Simulation summary

Calculations on Sr7Mn4O15 [P21/c] with r2SCAN+U yield an elastic tensor component C11 of 238 GPa, an elastic tensor component C12 of 72.3 GPa, an elastic tensor component C13 of 79.4 GPa, an elastic tensor component C22 of 200 GPa, an elastic tensor component C23 of 63.3 GPa and an elastic tensor component C33 of 202 GPa.
With r2SCAN+rVV10, we obtain for C13H18N2O [P21] a bulk modulus B of 11 GPa.
Calculations on Mn3Zr3S8 [#166] with r2SCAN (remark: metallic, and in good metals electrons carry most of the heat) yield a bulk modulus divided by modulus of rigidity of 2.97, a longitudinal wave speed c_L of 5.37 km s⁻¹, a transverse acoustic velocity of 2.59 km s⁻¹, a Debye-averaged speed of sound of 2.91 km s⁻¹, a Θ_D of 313 K and a minimum lattice thermal conductivity of 0.77 W m⁻¹ K⁻¹.
Calculations on Gd3AgSiS7 [P63] with r2SCAN yield an average net Bader charge per Ag atom of 0.24 e, an average net Bader charge per Gd atom of 1.96 e, an average net Bader charge per Si atom of 2.71 e and an average net Bader charge per S atom of -1.26 e.
With r2SCAN, we obtain for YSc2Mg [P4mm] an Y 4d partial density of states at the Fermi level per eV per Y atom of 0.95 and a Sc 3d partial density of states at the Fermi level per eV per Sc atom of 0.88.
Calculations on CrPdP [#189] with r2SCAN yield a colour parameter L* of 75, an a* value of 0.00, a CIELAB b* of 1 and a C* (CIELAB color) of 1.
With r2SCAN, we obtain for Li6AgBr8 [Fm-3m] an Ag–Br nearest-neighbor distance of 2.75 angstrom and a Li–Br nearest-neighbor distance of 2.75 angstrom.
Calculations on Sr3CeTh2As6 [C2/m] with r2SCAN+rVV10 shifted to the HSE06 gap yield a zero-frequency electronic refractive index of 3.35, an electronic contribution to the dielectric constant of 11.2, a real part of the complex refractive index at 589 nm of 3.13, a birefringence Δn at long wavelengths of 0.321, a Δn at 589 nm of 0.133 and a direct absorption onset at α = 1 μm⁻¹ of 1.44 eV.
With r2SCAN, we obtain for La6AgIn3 [#11] a plasma frequency of 1.51 eV, a Fermi velocity v_F (rms) of 1.79 ×10⁵ m/s, an interconnect figure of merit ρλ of 42.2 ×10⁻¹⁶ Ω m², a minimum plasma frequency of 1.49 eV, a maximum plasma frequency of 1.53 eV and a resistivity–mean free path product along the best axis of 41.2 ×10⁻¹⁶ Ω m².
With r2SCAN+rVV10, we obtain for Y6PdBi2 [#189] a g(E_F) of 0.59 per eV per atom.
With r2SCAN, we obtain for AgPdPtF6 [P42nm] an effective valence band density of states (300 K) of 3.4e+20 per cm³, a VB1–VB2 splitting in the spin channel of the VBM of 0.00 eV and an absolute energy difference between the majority- and minority-spin VBMs of 0.98 eV.
With r2SCAN shifted to the HSE06 gap, we obtain for NaYbSiO4 [#62] a direct absorption onset at α = 1 μm⁻¹ of 4.96 eV, a computed absorption onset energy minus bandgap of 0.08 eV, a direct absorption onset at α = 10 μm⁻¹ of 5.12 eV, an absorption coefficient at 589 nm from direct transitions of 0.00 per μm and an ideal solar cell efficiency for a 0.5 μm thick absorber with direct absorption only of 0.0 %.
With r2SCAN, we obtain for Pd7Cu [#225] an unscreened Drude plasma energy of 6.53 eV, a lowest plasmon frequency of 7.82 eV, a LSPR quality factor −ε′/ε″ (λ = 633 nm) of 0.87, a solar absorptance of an opaque sample of 25 %, a luminous transmittance T_lum for a 10 nm thin film of 24 % and a mean ε2 over 800–2500 nm (interband only, no Drude term) of 40.
With r2SCAN+rVV10, we obtain for Ca5As4 [#64] an As–As nearest-neighbor distance of 2.51 angstrom and a Ca–As nearest-neighbor distance of 2.94 angstrom.
With r2SCAN, we obtain for ScCoCu [#74] a spectral width of the indefinite-permittivity range of 0.00 eV and a mean ε2 over 800–2500 nm (interband only, no Drude term) of 41.
Calculations on Ba3P2 [Ia-3] with r2SCAN+rVV10 shifted to the HSE06 gap yield a zero-frequency electronic refractive index of 2.49, an electronic contribution to the dielectric constant of 6.22, a real part of the complex refractive index at 589 nm of 3.11, a direct absorption onset at α = 1 μm⁻¹ of 2.20 eV, a computed absorption onset energy minus bandgap of 0.56 eV and a direct absorption onset at α = 10 μm⁻¹ of 2.33 eV.
With r2SCAN, we obtain for ordered CaAg2Ga1.5Al0.5 [#115] an average net Bader charge per Ca atom of 1.42 e, an average net Bader charge per Ag atom of -0.88 e, an average net Bader charge per Ga atom of -0.12 e and an average net Bader charge per Al atom of 1.06 e.
With r2SCAN, we obtain for ScTiIr2 [#123] a 3d-projected electron count per Sc site in the occupied bands of 1.9, a mean energy of the filled scandium 3d states measured from the Fermi level of -2.93 eV, a 3d-projected electron count per Ti site in the occupied bands of 2.8, a mean energy of the filled titanium 3d states measured from the Fermi level of -3.39 eV, a 5d-projected electron count per Ir site in the occupied bands of 8.0 and a mean energy of the filled iridium 5d states measured from the Fermi level of -3.51 eV.
Calculations on In2Nb3Se4S2 [P-6m2] with r2SCAN+rVV10 yield an unsigned quadrupole coupling constant (QCC) of S of 1.34 MHz and a highest pure quadrupole resonance frequency of sulfur of 0.671 MHz.
Calculations on Mg3GaBi2 [#12] with r2SCAN+rVV10 yield a mean energy of the filled bismuth 6p states measured from the Fermi level of -2.58 eV.
Calculations on GeVF5 [C2/c] with r2SCAN+U yield an average volume of germanium atoms by Bader partitioning of 17.9 Å3, an average volume of vanadium atoms by Bader partitioning of 7.9 Å3 and an average volume of fluorine atoms by Bader partitioning of 14.6 Å3.
Calculations on PdGa4Al [#140] with r2SCAN yield a plasma frequency of 4.59 eV, a Fermi velocity v_F (rms) of 9.38 ×10⁵ m/s, an interconnect figure of merit ρλ of 23.8 ×10⁻¹⁶ Ω m², a minimum plasma frequency of 3.46 eV, a maximum plasma frequency of 6.28 eV and a resistivity–mean free path product along the best axis of 14.0 ×10⁻¹⁶ Ω m².
With r2SCAN, we obtain for CsCl-type LuHg a plasma frequency of 5.56 eV, a Fermi velocity v_F (rms) of 7.32 ×10⁵ m/s and an interconnect figure of merit ρλ of 11.9 ×10⁻¹⁶ Ω m².
With r2SCAN, we obtain for K2GeTe3O12 [#166] a computed minimum vertical band gap in the presence of SOC of 1.88 eV.
Calculations on CaRh2GaSi [#107] with r2SCAN yield an interband contribution to ε_2 at 0.5 eV of 37, an interband contribution to ε_2 at 0.75 eV of 23, an interband contribution to ε_2 at 1 eV of 14, an interband contribution to ε_2 at 1.25 eV of 15, an interband contribution to ε_2 at 1.5 eV of 23 and an interband contribution to ε_2 at 2 eV of 17.
Calculations on NaAcO2 [#141] with HSE06 yield a computed minimum direct band gap of 3.57 eV, a computed band gap including spin-orbit coupling of 3.23 eV and a computed minimum vertical band gap in the presence of SOC of 3.23 eV.
With r2SCAN, we obtain for YPd2 [#63] a R(450 nm) of 44 %, a R(550 nm) of 47 %, a R(633 nm) of 44 % and a R(650 nm) of 44 %.
With r2SCAN+rVV10 shifted to the HSE06 gap, we obtain for Ba5In2As6 [#55] a zero-frequency electronic refractive index of 3.20, an electronic contribution to the dielectric constant of 10.2, a real part of the complex refractive index at 589 nm of 3.39, a birefringence Δn at long wavelengths of 0.184, a Δn at 589 nm of 0.279 and a direct absorption onset at α = 1 μm⁻¹ of 1.15 eV.
Calculations on Hf2RhAu6 [#12] with r2SCAN yield a mean ε2 over 800–2500 nm (interband only, no Drude term) of 28.
With r2SCAN+rVV10 shifted to the HSE06 gap, we obtain for Ba8Bi4H2O [#139] a computed absorption onset energy minus bandgap of 0.04 eV, a direct absorption onset at α = 10 μm⁻¹ of 1.99 eV, an absorption coefficient at 589 nm from direct transitions of 14 per μm and an ideal solar cell efficiency for a 0.5 μm thick absorber with direct absorption only of 29.8 %.
Calculations on K3Ce3MgSe8 [#166] with r2SCAN+rVV10 yield a cell volume per atom of 30.9 A^3/atom.
Calculations on Fe2(TeO3)3 [Pnma] with r2SCAN+U yield a hull distance of 5 meV atom⁻¹, a mass per unit volume of 5.27 g cm⁻³ and a spin-orbit-corrected formation energy per atom of -1.336 eV/atom.